formula	symmetry	functional	total magnetic moment per atom [Bohr magnetons per atom]
Ta3Ga9Ca8BaSi6O42	#5	r2SCANh	0.00